DFT results

formula; system; theory; remark; result
clean α-Al2O3(0001) slab; "surface O atom (bonded to 3 Al, and to O of the adsorbate; 0.2 Å below the adsorbate-free surface's top heavy atom) beside adsorbed atomic O, coverage 0.73 per nm²"; r2SCAN ΔSCF on r2SCAN+rVV10 geometries; -; initial-state part of BE(O 1s) − BE(substrate O 1s) 2.30 eV
amorphous HfO2 with a surface OH density of 6.7 nm⁻²; "surface O atom (bonded to O and 3 Hf; 4.6 Å below the adsorbate-free surface's top heavy atom; one of 2 alike) beside reacted XeF2 (split into Xe (with no bond to the surface) and 2 × F (on Hf)), coverage 0.84 per nm²"; r2SCAN ΔSCF on r2SCAN+rVV10 geometries; "its lab check passed, but had no case like this; one small patch, and a learned potential made the glass; other products may be lower"; initial-state part of BE(O 1s) − BE(substrate O 1s) 2.39 eV
amorphous SiO2 with a surface Si-CH3 density of 4.1 nm⁻²; "O atom (in O4Ru; bonded to Ru, and to C of the surface) of reacted RuO4 (turned into CH3O4Ru (with CH3 from the slab, on Si)), coverage 0.69 per nm²"; r2SCAN ΔSCF on r2SCAN+rVV10 geometries; "not checked against measurements; one small patch, and a learned potential made the glass; other products may be lower"; O 1s binding-energy shift excluding final-state relaxation, relative to O bound to Ru in gaseous RuO4 -1.34 eV
SiO2/Si(110) system with nitrogen incorporation; "O atom (bonded to 2 Si at 1.61 to 1.64 Å with an angle of 161°; 3.1 Å from the defect's centre; 0.7 Å into the amorphous SiO2 from the interface) at a Si dangling bond (backed by three Si, a centre of the Pb family) (charge 0; spin moment 1 μB; 0.8 Å into the Si from the interface) in a stack"; PBEsol ΔSCF on HSE06 geometries; "atoms' shifts narrowly missed their lab check; one small model of the interface"; "O 1s core-level shift in the initial-state approximation, with respect to the same atom in the absence of the defect 0.00 eV; O 1s chemical shift due to final-state effects, relative to the same atom in the defect-free system -0.02 eV"
bare amorphous InGaZnO4; "O atom (bonded to H and O; donating an H bond to O) of intact adsorbed H2O2, coverage 0.86 per nm²"; r2SCAN ΔSCF on r2SCAN+rVV10 geometries; "its lab check passed, but had no case like this; one small patch, and a learned potential made the glass; at best metastable, as a reacted form is lower"; initial-state part of BE(O 1s) − BE(substrate O 1s) 1.33 eV
SiO2/4H-SiC structure with polar interfaces; "O atom (bonded to 2 Si at 1.61 to 1.67 Å with an angle of 118°; 1.7 Å from the defect's centre; 3.0 Å into the amorphous SiO2 from the interface at the Si face (0001) of 4H-SiC) at a Si dangling bond (backed by three O) (charge 0; spin moment 1 μB; 4.6 Å into the amorphous SiO2 from the interface at the Si face (0001) of 4H-SiC) in a stack"; PBEsol ΔSCF on HSE06 geometries; "atoms' shifts narrowly missed their lab check; one small model of the interface"; "O 1s core-level shift in the initial-state approximation, with respect to the same atom in the absence of the defect 0.08 eV; O 1s chemical shift due to final-state effects, relative to the same atom in the defect-free system -0.18 eV"
bare h-La2O3(0001); "surface O atom (bonded to 3 La, and to Hf of the adsorbate; 0.5 Å above the adsorbate-free surface's top heavy atom) beside the adsorbed product of the step HfCl4 → HfCl3* + Cl*, coverage 0.83 per nm²"; r2SCAN ΔSCF on r2SCAN+rVV10 geometries; "its lab check passed, but had no case like this; the substrate's O line converged slowly; the product may have lower forms"; initial-state part of BE(O 1s) − BE(substrate O 1s) 0.72 eV
hydroxylated wurtzite ZnO(0001), with 5.6 bridging OH per nm²; "O atom (in C2H5O3Zn; bonded to 2 O) of the adsorbed product of the step O-ZnEt* + O3 → O-Zn(OOOEt)* (earlier: ZnEt2 binds at O-H and loses Et as C2H6), coverage 0.92 per nm²"; r2SCAN ΔSCF on r2SCAN+rVV10 geometries; "not checked against measurements; the slab has an unscreened polarization field; the product may have lower forms"; initial-state part of the O 1s shift (relative to O bonded to 2 O in gaseous O3) -7.24 eV